formula & symmetry & theory & result \\
\hline
Ba4AsP & P4/mmm & r2SCAN+rVV10 & elastic constant (C11) 45.5 GPa; elastic constant (C12) 30.0 GPa; elastic constant (C13) 15.8 GPa; elastic constant (C33) 60.4 GPa; elastic constant (C44) 7.6 GPa; elastic constant (C66) 21.4 GPa \\
Yb2NpO6 & P42/mnm & r2SCAN+U & mean Bader charge (Yb) 2.19 e; mean Bader charge (Np) 2.86 e; mean Bader charge (O) -1.21 e \\
Pd12PtZn3 & P4/mmm & r2SCAN & resistivity times mean free path along worst axis 10.3 ×10⁻¹⁶ Ω m² \\
La2Ir3AgGe4 & P-4m2 & r2SCAN & absorption of a small sphere in water (400 to 700 nm) 22 μm²/μm³; absorption of a small sphere in water (700 to 1350 nm) 5.9 μm²/μm³ \\
Bi3GaO6 & P21/c & r2SCAN shifted to the HSE06 gap & onset of direct absorption at 1 per μm 3.21 eV; theoretical onset above band gap 0.07 eV; onset of direct absorption at 10 per μm 3.52 eV; direct absorption at 589 nm 0.00 per μm; efficiency of an ideal solar cell 0.5 μm thick by direct absorption 2.7 % \\
Y3Rh7Zn2 & R-3m & r2SCAN & elastic constant (C11) 253 GPa; elastic constant (C12) 126 GPa; elastic constant (C13) 107 GPa; elastic constant (C33) 282 GPa; elastic constant (C44) 46.3 GPa; elastic constant (C14) 13.2 GPa \\
KCd2AcF8 & I-4m2 & r2SCAN & formation energy -3.21 eV/atom \\
Ti6BTe2 & P-62m & r2SCAN & absorption of a small sphere in water (400 to 700 nm) 15 μm²/μm³; absorption of a small sphere in water (700 to 1350 nm) 4.2 μm²/μm³ \\